DFT results

Compound & Symmetry & Theory & Result \\
\hline
Ni4BC & P4/mmm & PBEsol & D_calc 7.896 g cm⁻³; average nearest-neighbour interatomic distance 2.057 Å; a-axis lattice constant 3.370 Å; cell length c 4.770 Å; avg. NN distance at the Ni site (4 neighbors) 2.064 Å \\
Al2Ba2Se5 & P-3m1 & HSE06+D3 & D_calc 4.436 g cm⁻³; average nearest-neighbour interatomic distance 2.646 Å; a-axis lattice constant 4.587 Å; cell length c 14.86 Å; avg. NN distance at the Ba site (6 neighbors) 3.238 Å \\